Simulation summary

When silicon nitride (Si₃N₄) [P6₃/m] (β-Si3N4-type structure, in uniaxial strain normal to (11-20), lateral lattice held) is calculated with r2SCAN, the bond distance r_Si–N (bond with the largest elongation, ε_tensile = 15%) is 1.909 Å, the bond distance r_Si–N (bond with the largest elongation, ε_tensile = 18%) is 1.969 Å, the bond distance r_Si–N (bond with the largest elongation, ε_tensile = 20%) is 2.045 Å, the bond distance r_Si–N (bond with the largest elongation, ε_tensile = 21%) is 2.095 Å, the bond distance r_Si–N (bond with the largest elongation, ε_tensile = 21.8%) is 2.143 Å and the bond distance r_Si–N (bond with the largest elongation, ε_tensile = 22.5%) is 2.195 Å.
We ran LDA on perovskite CaTiO₃ with 2 substitutional Al_Ti and 1 V_O in 8 formula units (lowest arrangement found, stress-free, space group P1, pseudocubic axes a ≤ b ≤ c, single domain at 0 K and fixed strain) (remark: the same calculation in r2SCAN+rVV10 missed its lab check; the cell is polar, so this may be a frozen ferroelectric's response; r2SCAN+rVV10 overestimates undoped CaTiO3's permittivity) and found that its large-signal permittivity along c over ±1 MV/cm is 115, its change in c-axis polarization on applying 1 MV/cm along c with the stiffer polarity is 9.12 μC/cm2, its volumetric energy density stored at a c-axis bias of 1 MV/cm of the stiffer polarity is 4.05 J/cm³, its field-induced polarization at 1 MV/cm along c (softer field polarity) is 11.12 μC/cm2 and its electrostatic energy density stored under a field of 1 MV/cm applied in the softer sense of the c axis is 4.96 J/cm³.